ordered Sc₃Sn₀.₅Ge₀.₅S₂ (space group C2/m, no. 12) by HSE12s => density of states within about 0.4 eV of the Fermi level 0.414 states/eV per atom
seligmannite (CuPbAsS₃), neutral interstitial H atom, 24-atom cell, from the pure elements by DFT-PBEsol => defect formation energy 0.78 eV
Ca8Mg2Rh (space group C2/m), (001) surface, 13.4 Å film by DFT-PBEsol => density of states within about 0.2 eV of the Fermi level 0.983 states/eV per atom
CoNiCu₂ (space group P3m1, no. 156), Al substituting for Ni (next to 6 Cu and 6 Ni), 25% Al by DFT (r2SCAN) => density of states within about 0.4 eV of the Fermi level 0.573 states/eV per atom, spin polarisation near the Fermi level -29.12 %, net spin moment of the cell 7.939 μB, largest spin moment on one atom 1.864 μB